r2SCAN meta-GGA gives YIn2 [I41/amd] a modulus of elasticity in shear of 34 GPa and a modulus of elasticity in tension of 85 GPa.
DFT (PBEsol) gives Zr₂Nb₂Zn [I4/mmm, No. 139] a modulus of elasticity in shear of 38 GPa and a modulus of elasticity in tension of 104 GPa.
r2SCAN+U predicts that stranskiite (CuZn₂(AsO₄)₂) has a modulus of elasticity in shear of 39 GPa and a modulus of elasticity in tension of 103 GPa.
r2SCAN meta-GGA predicts that Y₂Mg₃Ru [P4/mmm, No. 123] has a modulus of elasticity in shear of 32 GPa and a modulus of elasticity in tension of 80 GPa.
r2SCAN meta-GGA gives Li₄B₃C₅ [P6₃/mmc, No. 194] a modulus of elasticity in shear of 151 GPa and a modulus of elasticity in tension of 351 GPa.
r2SCAN meta-GGA predicts that Pd₂CuZn₂Ga [Pmc2₁, No. 26] has a modulus of elasticity in shear of 34 GPa and a modulus of elasticity in tension of 96 GPa.
r2SCAN meta-GGA predicts that K₂Ba₄Sn₇Sb₂O₂₄ [P1̄, No. 2] has a modulus of elasticity in shear of 33 GPa and a modulus of elasticity in tension of 88 GPa.
r2SCAN meta-GGA predicts that Fe₃Co₂NiSi₂ [P4̄m2, No. 115] has a modulus of elasticity in shear of 96 GPa and a modulus of elasticity in tension of 249 GPa.